## Al3Ru4W in I4/mmm, [100] axis strained uniaxially by -2.25%
PBEsol results
lowest optical phonon frequency at Γ (imaginary shown as negative): 130.7 cm-1

## wurtzite CdSe in P63mc, +1% biaxial strain in the (10-10) plane, other dimensions held
r2SCAN results
strain energy Es: 2.030 meV/atom
average in-plane normal stress (+ tensile, − compressive): 1.099 GPa

## SnIn in P4/mmm, [100] axis strained uniaxially by -2%
r2SCAN results
remark: doubtful: the k-mesh, or the interpolation on it, may be too coarse
cell volume per atom: 26.7 Å³ per atom

## HfAg3KSe4 in P-43m
PBEsol results
electron effective mass: 0.25 m₀